Computed values

formula & space group & system & functional & result \\
\hline
Ge₇Si₅ & P3m1 & In at the Si position (site 1 of 5), 1/15 substitution & PET-OMAD-S (machine-learned potential) & ΔE_sub 0.80 eV \\
In₂Ga₃P₃As₂ & Cm & neutral In-on-Ga antisite (next to 1 As and 3 P), 30-atom simulation cell, with respect to the elemental phases & LDA & formation energy E_f 0.34 eV \\
Ge₂SiC(11-20) surface & P3m1 & 5.3 Å thin film & r2SCAN+rVV10 & calculated band gap Eg 0.00 eV \\
alpha-Ta₂C & - & W at the Ta position, 1/18 substitution & PBEsol & ΔE_sub 0.73 eV \\